Calculated properties

ensemble Monte Carlo (on r2SCAN's valleys corrected by HSE06, with an input set by hand) gives tetragonal MgGeAs$_{2}$ (space group I$\bar{4}$2d) (bands: hse06, direction: fastest, kelvin: 300, field: 100, length: 50, height: 0.5) (remark: with an input chosen by hand) an average electron velocity over the first 50 nm at 100 kV/cm of 3.87 10⁷ cm/s and a longitudinal electron mobility (∥ E, Monte Carlo) of 3300 cm²/Vs.
Boltzmann equation in r2SCAN, with Ti's mass set to 12 gives monoclinic TiAl$_{4}$O$_{8}$ (space group C2/m) (temperature: 300, mass of: Ti, mass: 12.0) an orientation-averaged phonon thermal conductivity at room temperature from the Boltzmann transport equation using r²SCAN and a modified mass for one element of 23.68 W/(m K), a lattice thermal conductivity along the most conductive direction at room temperature (BTE, r2SCAN, atomic mass of one element changed) of 37.74 W/(m K), a minimum over directions of the lattice thermal conductivity κ$_{l}$ at room temperature from r2SCAN Boltzmann transport with mass substitution on one element of 14.75 W/(m K), a κ$_{L}$,max/κ$_{L}$,min at room temperature (r²SCAN, BTE, mass of one element modified) of 2.56, an orientationally averaged lattice thermal conductivity κ$_{l}$ at room temperature with monoisotopic elements and mass substitution on one species (Peierls–Boltzmann equation, r2SCAN) of 23.72 W/(m K) and an average phonon linewidth-to-frequency ratio at room temperature from the r2SCAN Boltzmann transport equation with the mass of one element modified of 1.20 %.
isotropic Eliashberg theory in r2SCAN predicts that hexagonal Sc$_{2}$AsSe (space group P6$_{3}$/mmc) has a superconducting critical temperature T$_{c}$ from the isotropic Eliashberg equations of 0.0 K.
r2SCAN meta-GGA predicts that tetragonal Zn$_{2}$Ni$_{5}$Ta (space group P4/mmm) has a mean atomic volume of 11.8 Å3/atom.
HSE06, on the structure from r2SCAN predicts that B4C (space group Cm) has a high-frequency dielectric constant (HSE06) of 6.50.
r2SCAN+rVV10 gives the (20-21) surface of CaCu5-type SrCu5 (space group P6/mmm) a γ$_{surf}$ of 1.34 J/m².
Slack's formula on r2SCAN's elastic constants predicts that monoclinic double perovskite NbYSr$_{2}$O$_{6}$ has a lattice thermal conductivity estimated with the Slack equation at room temperature of 8.3 W/(m K).
r2SCAN meta-GGA predicts that half-Heusler IrZrSb has a compression modulus of 162 GPa.